{"formula": "YFe₂Al", "sg": "R3̄m, no. 166", "xc": "DFT-r2SCAN", "density [g/cm³]": 5.73, "energy above competing phases [meV/atom]": 46, "cohesive energy [eV/atom]": 4.45, "states at Fermi level [per eV per atom]": 0.61}
{"formula": "MnP-type NiSi", "xc": "DFT-r2SCAN", "density [g/cm³]": 6.06, "energy above competing phases [meV/atom]": -29, "cohesive energy [eV/atom]": 5.12, "states at Fermi level [per eV per atom]": 0.25, "observed": "density 5.92 g/cm³ (orthorhombic, theoretical density)"}
{"formula": "TlNbSe₂", "sg": "P6̄m2, no. 187", "xc": "DFT-r2SCAN", "density [g/cm³]": 8.18, "energy above competing phases [meV/atom]": -13, "cohesive energy [eV/atom]": 4.25, "states at Fermi level [per eV per atom]": 0.32}
{"formula": "VNiSi", "sg": "Pnma", "xc": "DFT-r2SCAN", "density [g/cm³]": 6.25, "energy above competing phases [meV/atom]": -51, "cohesive energy [eV/atom]": 5.28, "states at Fermi level [per eV per atom]": 0.24}